CeAsP [#129]
functional: DFT-PBE
remark: doubtful
D(E) averaged from about 0.2 eV below to about 0.2 eV above EF: 0.546 states/eV per atom

CsCl-type indium monoselenide [#221]
functional: PET-MAD-S 1.6 (machine-learned potential)
energy difference ΔE with respect to the I4/mcm phase: 349.4 meV atom⁻¹

Sc2AlBiO6 [#146]
functional: DFT-PBEsol
V/N: 12 A^3/atom

Sc2InN3 [#139], -2.25% uniaxial strain along [001], other dimensions held
functional: GW (G0W0@PBE)
theoretical band gap: 1.5 eV

MnFe5 [#164], -1.5% biaxial strain in the (0001) plane
functional: MACE-MPA-0 (machine-learned potential)
V/N: 11 A^3/atom

Pb3Si5 [#25]
functional: DFT-PBEsol
remark: without LO-TO splitting
highest optical phonon frequency at Γ: 442 cm⁻¹

Sn3SiC2 [#156], +1.2% biaxial strain in the (0001) plane
functional: r2SCAN+rVV10
strain component in the direction normal to (0001): 0.016 %

GeIn2S2Te2, sheet
functional: PW91
D(E) averaged from about 0.2 eV below to about 0.2 eV above EF: 0.234 states/eV per atom